Calculated properties

Calculations on Au on Ru's site in RuTi (Pm-3m) with RPBE on r²SCAN geometries (remark: not checked against measurements) yield an Au impurity formation energy, referenced to bulk Au and bulk Ru of 1.54 eV.